## HCOOH* dissociation to COOH* + H* on O/Ru(101̄5) with 8.9 O atoms/nm², surface cell area 1.35 nm²
rev-vdW-DF2 results
remark: this method missed its lab check on clean surfaces' barriers; the layer rearranges into a higher form than its reference, and a lower one may exist; the search may have missed a lower arrangement of the layer
activation energy from the adsorbed reactant: 0.99 eV
E_TS − E(separately adsorbed products): 0.67 eV

## H transfer from adsorbed CH₃CH₂OH to the surface, leaving adsorbed CH₃CH₂O, on Ir(111) already bearing 1.9 MeCp ligands per square nanometer, surface cell area 1.61 nm²
r2SCAN+rVV10//rev-vdW-DF2 results
remark: the same calculation in rev-vdW-DF2 missed its lab check on clean surfaces' barriers
activation energy from the adsorbed reactant: 0.67 eV
E_TS − E(separately adsorbed products): 0.59 eV

## the reaction Rh(Me-amd)(CO)2* → Rh(CH3NC(CH3)NCH2)(CO)2* + H* on Rh(111) precovered with 10.2 O per nm², 1.57 nm² cell, Me-amd: N,N'-dimethylacetamidinate
RPBE//rev-vdW-DF2 results
remark: the reactant is unbound in this method, so this means little
activation energy from the adsorbed reactant: 0.00 eV